DFT (r2SCAN) gives Fe12B4As3 (P42/mmc) a shear modulus of 65 GPa and a Young's modulus of 169 GPa.
DFT (PBEsol) gives the (302) surface plane of tantalum tungsten nitride (Ta3W8N18) (Amm2) a surface energy of 2.6 J/m².
DFT (r2SCAN) predicts that La2NiGeO6(10-14) (R-3) has an ionization potential of 5.7 eV.
DFT (r2SCAN) gives V3Ge2C2 (R-3m) a volume of 12 Å³ per atom.